First-principles data

crystal  symmetry  system  theory  remark  result
NbTaY2O8  C2  neutral yttrium-site vacancy (site 2 of 2), calculated in a cell of 24 atoms  HSE06  -  net spin moment of the cell 1 μB; largest spin moment on one atom 0.644 μB
γ-Ge3N4  Fd-3m  Al substituting for Ge (4-fold site), 1 in 12  LDA  doubtful: the moment doesn't fit the electron count, so bands are partly filled on this k-mesh  net spin moment of the cell 0.855 μB; largest spin moment on one atom 0.062 μB
Sc2InGaN4  Cmmm  neutral Ga vacancy, 32-atom cell  mBJ  doubtful  net spin moment of the cell 3 μB
ordered W0.5Mo0.5Se2  P-6m2  neutral tungsten antisite on the selenium site (next to 3 Mo), calculated in a cell of 24 atoms  r2SCAN  -  net spin moment of the cell 2 μB; largest spin moment on one atom 0.982 μB
Fe2BiLaO6  R3  cobalt dopant on an iron site (site 1 of 2), site fraction 1/6  RPBE  -  net spin moment of the cell 1 μB; largest spin moment on one atom 3.717 μB
MnSiO4  Cmmm  neutral silicon-site vacancy, calculated in a cell of 36 atoms  PBE  -  net spin moment of the cell 0.000 μB; largest spin moment on one atom 2.117 μB
beta-trisilicon tetranitride  P63/m  neutral nitrogen-site vacancy (site 2 of 2), calculated in a cell of 28 atoms  LDA  -  net spin moment of the cell 1 μB; largest spin moment on one atom 0.204 μB
zinc-blende magnesium telluride  -  neutral copper interstitial, calculated in a cell of 32 atoms  WC  doubtful  net spin moment of the cell 0.926 μB
spinel cobalt(II) chromite  Fd-3m  neutral chromium-site vacancy, calculated in a cell of 28 atoms  PBEsol  -  net spin moment of the cell 29.99 μB; largest spin moment on one atom 2.797 μB
InGa5N6  P3m1  neutral nitrogen-site vacancy (site 5 of 6), calculated in a cell of 48 atoms  LDA  doubtful  net spin moment of the cell 0.009 μB; largest spin moment on one atom 0.000 μB
zinc-blende CdTe  F-43m  Sb substituting for Cd, 1 in 16  r2SCAN+D3(BJ)  doubtful  net spin moment of the cell 0.926 μB
ilmenite-type zinc metagermanate  -  neutral zinc antisite on the germanium site, calculated in a cell of 40 atoms  PBEsol  -  net spin moment of the cell 2 μB; largest spin moment on one atom 0.206 μB
ordered Ge0.25Si0.75O2  P-4  aluminum dopant on a silicon site (site 2 of 2), site fraction 1/6  PBE  -  net spin moment of the cell 1 μB; largest spin moment on one atom 0.135 μB
ZnCdMgO3  P3m1  nitrogen dopant on an oxygen site (next to 3 Cd and 1 Mg), site fraction 1/18  PBEsol  -  net spin moment of the cell 1.04 μB; largest spin moment on one atom 0.511 μB
ordered Ge1.5Si1.5N4  P-6  neutral nitrogen-site vacancy (next to 3 Si), calculated in a cell of 28 atoms  PBE  -  net spin moment of the cell 1 μB; largest spin moment on one atom 0.199 μB
Cd2Cl3Br  P3m1  O substituting for Br, 1 in 4  PBE+D3(BJ)  -  net spin moment of the cell 1 μB; largest spin moment on one atom 0.789 μB
SnGeSi4N8  Pm  neutral Si vacancy (site 1 of 4), 28-atom cell  r2SCAN  -  net spin moment of the cell 4 μB; largest spin moment on one atom 0.632 μB
ZnCo2S4  Fd-3m  neutral S-on-Co antisite, 28-atom cell  PBEsol  doubtful  net spin moment of the cell 0.001 μB; largest spin moment on one atom 0.001 μB
Sc2PbSnO6  R3  Ti substituting for Sc (site 1 of 2), 1 in 6  PBEsol  -  net spin moment of the cell 1 μB
NbTaAl2O8  Pnc2  neutral tantalum-site vacancy, calculated in a cell of 48 atoms  r2SCAN+D3(BJ)  -  net spin moment of the cell 5 μB; largest spin moment on one atom 1.078 μB
Al3GaPAs3  R3m  neutral aluminum antisite on the arsenic site (next to 3 Al and 1 Ga), calculated in a cell of 32 atoms  PBEsol+D3  doubtful  net spin moment of the cell 0.139 μB; largest spin moment on one atom 0.035 μB
O3-type NaCrS2  R-3m  I substituting for S, 1 in 14  PBE+U  -  net spin moment of the cell 22 μB; largest spin moment on one atom 3.443 μB
PbCl2-type calcium difluoride  -  neutral fluorine-site vacancy (3-fold site), calculated in a cell of 24 atoms  r2SCAN  -  net spin moment of the cell 1 μB; largest spin moment on one atom 0.034 μB
WZ indium(III) phosphide  -  neutral indium antisite on the phosphorus site, calculated in a cell of 36 atoms  PBE  doubtful  net spin moment of the cell 0.249 μB; largest spin moment on one atom 0.035 μB